DFT results

When HfW$_2$O$_8$ in #164 is calculated with a learned potential, harmonic, on a structure that the potential relaxed and DFT didn't, the MLIP-predicted lowest ω$_{opt}$(Γ) (< 0 if imaginary) is 34 cm^-1, the highest Γ-point phonon frequency without LO-TO splitting (machine-learning potential) is 1061 cm^-1, the minimum phonon frequency over cell-doubling q-points with a machine-learned interatomic potential (negative values denote imaginary frequencies) is -17 cm^-1, the frequency of the most unstable phonon mode with a machine-learned interatomic potential (negative, or 0 if all modes are stable) is -17 cm^-1 and the maximum phonon frequency (machine-learning potential) is 1063 cm^-1. We ran Meep, on r2SCAN with the gap of HSE06 on TaNb$_2$VIr$_4$Ge$_4$ in #25 (gap: HSE06, wavelength: 365, period: 100, width: 27, height: 150) and found that its wire grid polarizer contrast ratio at 365 nm is 57.1 dB and its WGP transmittance at 365 nm is 65 %. When RbMgH$_3$ in #194 is calculated with r²SCAN, the formation energy from the elements is -0.3 eV per atom. We ran r²SCAN on 2H-NbSe$_2$ and found that its rigidity modulus is 19 GPa and its Young's modulus (Y) is 49 GPa. We ran r2SCAN with the gap of HSE06, with independent particles on PbBi$_2$MgTi$_2$O$_9$ in #8 and found that its highest principal refractive index n$_{max}$ (450 nm) is 2.43. We ran HSE06 on La$_4$Ge$_3$ in #220 and found that its V/N is 30 Å³ per atom. We ran r²SCAN on ZnAlSbTe in #29 and found that its compression modulus is 51 GPa. When TiO(SeO$_3$) in #14 is calculated with HSE06, on the structure from r2SCAN+rVV10, the ion-clamped dielectric constant from the HSE06 hybrid functional is 3.85. When ScZr4Os5 in P4/m is calculated with Ziman's formula (on r2SCAN's electron-phonon coupling, with PBEsol's spin-orbit correction), the d ln ρ$_e$-ph/dT at T = 300 K (r2SCAN, SOC-corrected where applicable) is 0.366 % per K. When LiAl$_3$GeSb$_2$ in #44 is calculated with a fit to the RPA's screening (on r2SCAN's bands), the inverse screening length μ is 1.13 Å⁻¹. When Li$_2$TaNbIr$_2$Ga$_2$ in #160 is calculated with r2SCAN+rVV10, the theoretical density is 11.85 g/cc, the decomposition energy ΔE$_d$ (compound minus competing phases) is -1 meV per atom and the cohesive energy is 5.60 eV per atom. We ran Boltzmann equation in r2SCAN on La$_3$Sc$_5$O$_{12}$ in #230 and found that its fractional contribution of intermode tunnelling to κ$_{ph}$ at T = 300 K from the phonon Boltzmann equation in r2SCAN is 23.15 %, its ratio of κ$_L$ in the most conductive direction to that in the least conductive at 300 K (Boltzmann transport, r²SCAN) is 1.00, its minimum over directions of the r2SCAN lattice thermal conductivity (LTC) at 300 K is 3.80 W/(m·K), its mean relative phonon linewidth at 300 K (BTE, r2SCAN) is 2.40 % and its Tr(κ$_L$)/3 at 300 K from DFT (r2SCAN) and the Boltzmann transport equation is 3.78 W/(m·K). When Ge$_9$O$_3$N$_{10}$ in #176 (temperature: 300) is calculated with r²SCAN, the relative weight of four-phonon processes in the scattering of heat-conducting phonons at 300 K (r2SCAN Boltzmann transport) is 6.4 % and the thermal-conductivity-weighted median phonon mean free path at 300 K from r2SCAN BTE calculations is 66.3 nm. We ran r²SCAN on ReIr in #51 and found that its theoretical density is 21.98 g/cc, its decomposition energy ΔE$_d$ (compound minus competing phases) is -70 meV per atom, its cohesive energy is 7.65 eV per atom and its density of states at the Fermi level is 0.45 per eV per atom. When FeN in F-43m is calculated with HSE06, the frequency of the highest optical mode at Γ calculated with the HSE06 hybrid functional, neglecting LO–TO splitting is 525 cm^-1, the dS/dΩ of the strongest Raman line with ω > 50 cm⁻¹ (HSE06) is 3692.4 10⁻⁹ per cm and steradian, the total Raman scattering efficiency above 50 cm⁻¹ (HSE06, LO modes excluded) is 3692.4 10⁻⁹ per cm and steradian, the area of the dominant Raman line normalised to that of the whole spectrum, from the HSE06 hybrid functional is 100 % and the frequency of the highest-intensity Raman-active mode at the HSE06 level is 525 cm^-1. When CuAlTe$_2$ in #115 (carriers: electrons) is calculated with a model fitted to full electron-phonon transport (PBEsol, on bands fitted to HSE06's, with spin-orbit coupling), the highest direction-averaged electron power factor (PF), modelled by a fit to full matrix elements is 31 μW/(cm K²).